Computed values

monoclinic HfO2 (P21/c), on a (001) polar-phase template at +2% epitaxial strain, each phase in its own minimum-energy orientation; r2SCAN+rVV10; average effective coordination number of Hf 6.7; average bond length lav of Hf 2.124 Å; average effective coordination number of O 3.4; average bond length lav of O 2.126 Å